Simulation summary

## H at the Σ11 STGB (boundary plane (113), tilt axis [11̄0]) in fcc Ir, GB solute coverage = 1.17 atoms nm⁻²
GGA-PBEsol results
remark: the same calculation in r2SCAN missed its lab check
most negative segregation energy among the sites, from the most stable site in bulk Ir (negative = attractive): -0.38 eV